Calculated properties

| crystal | system | functional | remark | result |
|---|---|---|---|---|
| substrate-free ZrO2 film 8 cation layers thick, cut parallel to the (100) plane of the tetragonal P42/nmc crystal | hkl in the 3.6 × 3.6 × 5.2 Å cell setting, 3 H2O/37 Å² adsorbed on each face | r²SCAN+rVV10 | this method missed its lab check; rough, as the bare film leaves this phase | energy change from the bare film (per H2O taken up, negative if favorable) -1.321 eV |
| a free-standing (001) film of 6 cation layers cut from polar orthorhombic (Pca21) HfO2 | polar axis c, with 2 × (OH⁻ added on the positive face and H⁺ added on the negative face) per 26 Å² cell, faces named by its polarization as cut | HSE06 on r²SCAN+rVV10 geometries | not checked against measurements; the film left that phase as it relaxed, and what it became depends on the search; rough, as the bare film leaves this phase | energy change from the bare film (per pair of charges put on the faces, taking up H2O, negative if favorable) -1.849 eV |